Simulation summary

EAM (force field) run on TiPt6Pd (P4/mmm), +2% biaxial strain in the (001) plane, other dimensions held finished: E(ε) − E(0) = 18.28 meV per atom, mean biaxial stress (tension positive) = 8.938 GPa
LDA run on trigonal In₂GaN₃ (P3̄m1), uniaxial strain ∥ [0001]: -0.75% finished: E(ε) − E(0) = 0.832 meV per atom, tension-positive uniaxial stress = -2.752 GPa
PET-MAD-S 1.6 (machine-learned potential) run on BN (F-43m), +2.4% uniaxial strain along [001], other dimensions held finished: E(ε) − E(0) = 7.691 meV per atom, tension-positive uniaxial stress = 17.30 GPa
MACE-MPA-0 (machine-learned potential) run on tetragonal Sc₂ZnGeN₄ (I4̄), +2.4% equibiaxial strain in (110), other strain components zero finished: E(ε) − E(0) = 13.06 meV per atom, mean biaxial stress (tension positive) = 6.339 GPa
LDA run on trigonal silver aluminum disulfide (P3m1), under biaxial strain of +1.5% in the (112̄0) plane finished: E(ε) − E(0) = 4.762 meV per atom, mean biaxial stress (tension positive) = 2.865 GPa
r²SCAN+D3(BJ) run on hexagonal mercury oxide, under biaxial strain of +4.5% in the (112̄0) plane finished: E(ε) − E(0) = 13.22 meV per atom, mean biaxial stress (tension positive) = 2.738 GPa
PET-OMAD-S (machine-learned potential) run on tetragonal MgHgGe₂As₄ (I4̄), uniaxial strain ∥ [001]: -1.2% finished: E(ε) − E(0) = 0.452 meV per atom, tension-positive uniaxial stress = -0.474 GPa
MACE-MPA-0 (machine-learned potential) run on tetragonal Y₂CuZnAs₂O₂ (P4̄m2), under biaxial strain of +0.8% in the (110) plane finished: E(ε) − E(0) = 1.012 meV per atom, mean biaxial stress (tension positive) = 1.203 GPa